At the HSE06 level, C4MnMo5N4Ru2 (P-3m1) (far pair) (remark: doubtful: it includes the strain energy of another functional's geometry) shows an E(pair) − E(isolated defects) of 0.265 eV.
At the r2SCAN level, Al15Ga6P19Si2 (P1) (far pair) (remark: doubtful: the reference from which the result counts may be unsound) shows an E(pair) − E(isolated defects) of -0.266 eV.
According to r2SCAN+rVV10, La3MnRu5Sb6 (P2) (far pair) (remark: doubtful: it includes the strain energy of another functional's geometry) has an E(pair) − E(isolated defects) of 0.073 eV.
At the MACE-MPA-0 (machine-learned potential) level, Ag4IS2Sn2Te5Zn2 (P1) (middle pair) shows an E(pair) − E(isolated defects) of -0.085 eV.
According to HISS, HfZr5Al6 (Ima2) (far pair) (remark: doubtful: it includes the strain energy of another functional's geometry) has an E(pair) − E(isolated defects) of 0.004 eV.
At the r2SCAN+D3(BJ) level, Cd2NO7Sn4Zn2 (Cm) (middle pair) (remark: doubtful: the reference from which the result counts may be unsound) shows an E(pair) − E(isolated defects) of -0.784 eV.
According to HISS, BrNb2Pt2S7 (Cm) (far pair) (remark: doubtful: it includes the strain energy of another functional's geometry) has an E(pair) − E(isolated defects) of 1.472 eV.
According to r2SCAN+SOC, Al13CoNb12 (P2/m) (far pair) (remark: doubtful: it includes the strain energy of another functional's geometry) has an E(pair) − E(isolated defects) of 0.214 eV.
According to r2SCAN+rVV10, Ge7SSbSe6Te (P1) (close pair) (remark: doubtful: the reference from which the result counts may be unsound) has an E(pair) − E(isolated defects) of -0.269 eV.
According to PET-OMat-S (machine-learned potential), Ir10La6Pd2Sb9Sc3 (C2) (middle pair) has an E(pair) − E(isolated defects) of -0.035 eV.
According to r2SCAN+D3(BJ)-ATM, ClS5Se6Sn4Zr2 (P3m1) (middle pair) has an E(pair) − E(isolated defects) of 0.140 eV.
According to PBEsol, In7Al28As12S2Sb21 (P1) (close pair) (remark: doubtful) has an E(pair) − E(isolated defects) of -0.194 eV.